We ran WC on ZnPb (Pm-3m, No. 221) and found that its energy of formation is 0.25 eV/atom.